Calculated properties

Q: What does hybrid DFT (HSE06) give for intermetallic Sc3Zr2Co2 (space group #12)?
A: The density of electronic states g(E) within roughly 0.2 eV on either side of the Fermi level is 0.654 states/eV per atom.

Q: What does hybrid DFT (HSE06) give for the (10-10) surface of MgSc4PtCu2 (space group R-3m) (4.0 Å film)?
A: The density of electronic states g(E) within roughly 0.2 eV on either side of the Fermi level is 0.873 states/eV per atom.

Task: estimate the BLYP result for the (100) facet of SrPd2Si2 (strontium palladium silicide) (space group #139) (10.7 Å film).
Answer: density of electronic states g(E) within roughly 0.2 eV on either side of the Fermi level 0.568 states/eV per atom

Q: What does hybrid DFT (HSE06) give for the (110) facet of intermetallic Rh2PdZn3 (space group #123) (8.4 Å film) (remark: doubtful)?
A: The density of electronic states g(E) within roughly 0.2 eV on either side of the Fermi level is 0.366 states/eV per atom.

Q: What does DFT (r2SCAN) give for the (10-10) facet of Sc3NiGa3Ge2 (scandium nickel gallium germanide) (space group #189) (5.7 Å film)?
A: The density of electronic states g(E) within roughly 0.2 eV on either side of the Fermi level is 0.349 states/eV per atom.

Q: What does DFT (PBEsol) give for the (100) facet of intermetallic Ta2Nb (space group #139) (9.8 Å film)?
A: The density of electronic states g(E) within roughly 0.2 eV on either side of the Fermi level is 0.836 states/eV per atom.

Q: What does r2SCAN+SOC give for SrGa5 (space group P6/mmm)?
A: The density of electronic states g(E) within roughly 0.2 eV on either side of the Fermi level is 0.402 states/eV per atom.

Q: What does r2SCAN+SOC give for a free-standing 2D crystal of ZrCl (zirconium chloride) (space group #164) (1 layer)?
A: The density of electronic states g(E) within roughly 0.2 eV on either side of the Fermi level is 0.541 states/eV per atom.